Computed values

## Co3Ru2 (P4/mmm)
r2SCAN results
formation energy: 0.20 eV per atom

## MoPt2 (Immm), -1% biaxial strain in the (010) plane
LDA results
density of states within about 0.2 eV of the Fermi level: 0.611 states/eV per atom
mean Fermi velocity: 5.429 10⁵ m/s

## Ba2GaNbO6 (Fm-3m, cubic)
mTASK results
remark: doubtful
electron effective mass: 1.79 electron masses

## Sc2SbS (R-3m, rhombohedral)
HSE06 results
formation energy: -1.53 eV per atom

## Ag3TlZrS4 (P-43m), -0.5% biaxial strain in the (001) plane
r2SCAN results
hole mass (harmonic mean over directions): 0.809 m_e
energy relative to the unstrained cell: 0.307 meV/atom
mean in-plane stress, positive in tension: -0.331 GPa

## LiAgIn2Se4 (I-4, tetragonal), biaxial ε_∥ = +2%, (100) plane
PET-MAD-S 1.6 (machine-learned potential) results
volume: 27.4 Å³ per atom

## Ti3Pt3GeSi2 (Imm2)
HSE06 results
calculated smallest direct gap: 1.830 eV
median energy of the optical transitions: 4.054 eV

## MnIrCoAl (P4/nmm, tetragonal), +2.4% uniaxial strain parallel to [001]
PBEsol results
remark: doubtful
magnetocrystalline anisotropy (positive for an easy axis): 0.395 meV/atom
magnetocrystalline anisotropy per volume (positive for an easy axis): 5.042 MJ/m³